DFT results

Within MGGAC, WC-type tantalum carbide [P-6m2, No. 187] (+3.38% shear deformation between [11-20] and [1-100]) is found to have a density of states N(E) averaged over approximately EF ± 0.2 eV of 0.794 states/eV per atom and a Fermi velocity averaged over the Fermi surface of 3.726 10⁵ m/s.

Mg2Pt3Si [R-3m] was studied in SG4, where its density of states N(E) averaged over approximately EF ± 0.2 eV equals 0.258 states/eV per atom.

MoAlB4 [P6/mmm] (-2.4% uniaxial strain along [1-100], other dimensions held) was studied in HSE06 hybrid DFT, where its density of states N(E) averaged over approximately EF ± 0.2 eV equals 0.252 states/eV per atom, its ΔE vs. the undeformed cell equals 9.298 meV atom⁻¹ and its uniaxial stress (tension positive) equals -15.04 GPa.

Pd2Ni3In3 [P-62m] was studied in SCAN, where its density of states N(E) averaged over approximately EF ± 0.2 eV equals 0.475 states/eV per atom.

BaAu2GaGe [I-4m2] was studied in HSE06 hybrid DFT, where its density of states N(E) averaged over approximately EF ± 0.2 eV equals 0.364 states/eV per atom.

Within AM05, trigonal tungsten molybdenum aluminum nitride (WMo2AlN4) [P3m1, No. 156] is found to have a density of states N(E) averaged over approximately EF ± 0.2 eV of 0.602 states/eV per atom.

Within DFT (PBEsol), tetragonal niobium titanium indium boride (NbTi2InB) [P4/mmm, No. 123] (with the lattice vectors of HfTi2InB) is found to have a density of states N(E) averaged over approximately EF ± 0.2 eV of 0.797 states/eV per atom, a polarization-averaged intraband plasma energy of 2.757 eV, an ab-plane unscreened plasma frequency of 2.517 eV, a c-axis unscreened plasma energy of 3.182 eV, a directionally averaged resistivity–mean free path product of 15.49 10⁻¹⁶ Ω m² and a ρλ figure of merit for basal-plane transport of 19.29 10⁻¹⁶ Ω m².

Within r²SCAN+D3(BJ), monoclinic ordered Zr0.25Ti0.75Si [Cm, No. 8] (uniaxial strain ∥ [100]: +1%) is found to have a density of states N(E) averaged over approximately EF ± 0.2 eV of 0.347 states/eV per atom, a ΔE vs. the undeformed cell of 0.783 meV atom⁻¹ and a uniaxial stress (tension positive) of 1.706 GPa.